Computed values

Calculations on Mn2SnS4 (Cmmm) with PBEsol+DMFT yield a largest screened d-shell local moment in the paramagnetic phase of 4.783 μB and an instantaneous d-shell moment (maximum over sites) of 4.806 μB.
With PBEsol+DMFT, we obtain for V2Au (Fmmm, No. 69) a largest screened d-shell local moment in the paramagnetic phase of 0.289 μB, an instantaneous d-shell moment (maximum over sites) of 1.948 μB and a quasiparticle mass enhancement 1/Z of 1.370.
Calculations on titanium on the gallium site (Ti_{Ga}) in MnGaGe (P4/nmm, No. 129) (sublattice concentration 1/8) with PBEsol+DMFT yield a largest screened d-shell local moment in the paramagnetic phase of 2.611 μB and an instantaneous d-shell moment (maximum over sites) of 3.021 μB.
Calculations on a neutral titanium monovacancy (V_{Ti}) (site 2 of 2) in Ti3CrC4 (R-3m, No. 166) (32 atoms/cell) with PBEsol+DMFT yield a largest screened d-shell local moment in the paramagnetic phase of 0.676 μB and an instantaneous d-shell moment (maximum over sites) of 1.999 μB.
With PBEsol+DMFT, we obtain for Ta3CrSe8 (P-6m2, No. 187) (remark: not the ground state) a largest screened d-shell local moment in the paramagnetic phase of 2.383 μB and an instantaneous d-shell moment (maximum over sites) of 2.907 μB.
Calculations on CoIn4 (Pm-3m, No. 221) with PBEsol+DMFT yield a largest screened d-shell local moment in the paramagnetic phase of 0.155 μB, an instantaneous d-shell moment (maximum over sites) of 1.348 μB and a quasiparticle mass enhancement 1/Z of 1.204.
Calculations on Mn3Co (I4/mmm, No. 139) with PBEsol+DMFT yield a largest screened d-shell local moment in the paramagnetic phase of 0.800 μB, an instantaneous d-shell moment (maximum over sites) of 2.205 μB and a quasiparticle mass enhancement 1/Z of 1.914.
With PBEsol+DMFT, we obtain for zirconium on the vanadium site (Zr_{V}) in Ca2VO3 (C2/m, No. 12) (sublattice concentration 1/8) a largest screened d-shell local moment in the paramagnetic phase of 2.915 μB and an instantaneous d-shell moment (maximum over sites) of 2.990 μB.